* Ti2CrMo3 (space group R-3m): GGA-PBEsol longitudinal acoustic velocity (polycrystalline average) 6.208 km/s, vt (polycrystal) 2.959 km/s, Debye temperature from elastic wave velocities 396.8 K
* V2MoFe (space group Fm-3m): SevenNet-0 (machine-learned potential) longitudinal acoustic velocity (polycrystalline average) 5.101 km/s, vt (polycrystal) 1.453 km/s, Debye temperature from elastic wave velocities 208.5 K
* WCu2Ni (space group Pmmm): GGA-PBEsol longitudinal acoustic velocity (polycrystalline average) 4.963 km/s, vt (polycrystal) 2.283 km/s, Debye temperature from elastic wave velocities 332.4 K
* Co4NbV3 (space group I4/mmm): GGA-PBEsol longitudinal acoustic velocity (polycrystalline average) 6.351 km/s, vt (polycrystal) 2.989 km/s, Debye temperature from elastic wave velocities 439.1 K
* ScBiV2O8 (space group I-4m2): r2SCAN meta-GGA longitudinal acoustic velocity (polycrystalline average) 6.299 km/s, vt (polycrystal) 3.045 km/s, Debye temperature from elastic wave velocities 432.3 K
* Ba4Sc4AsP3 (space group I4mm): GGA-PBEsol longitudinal acoustic velocity (polycrystalline average) 3.280 km/s, vt (polycrystal) 1.826 km/s, Debye temperature from elastic wave velocities 193.1 K
* B3PAsSb (space group Imm2): vdW-DF longitudinal acoustic velocity (polycrystalline average) 7.387 km/s, vt (polycrystal) 4.800 km/s, Debye temperature from elastic wave velocities 631.1 K
* YLuOs4Si4 (space group Cmmm): GGA-PBEsol longitudinal acoustic velocity (polycrystalline average) 5.108 km/s, vt (polycrystal) 2.735 km/s, Debye temperature from elastic wave velocities 359.1 K
* LiYCu4 (space group F-43m): MACE-MPA-0 (machine-learned potential) longitudinal acoustic velocity (polycrystalline average) 4.290 km/s, vt (polycrystal) 2.231 km/s, Debye temperature from elastic wave velocities 297.6 K
* Sr2ZrAlO6 (space group Fm-3m): PET-OMAD-S (machine-learned potential) longitudinal acoustic velocity (polycrystalline average) 7.018 km/s, vt (polycrystal) 3.811 km/s, Debye temperature from elastic wave velocities 547.7 K
* Li3HfZr2Se6 (space group P-31m): GGA-PBEsol longitudinal acoustic velocity (polycrystalline average) 4.259 km/s, vt (polycrystal) 2.562 km/s, Debye temperature from elastic wave velocities 314.6 K
* Sc2CuRh3Si4 (space group C222): GGA-PBEsol longitudinal acoustic velocity (polycrystalline average) 6.442 km/s, vt (polycrystal) 3.394 km/s, Debye temperature from elastic wave velocities 458.2 K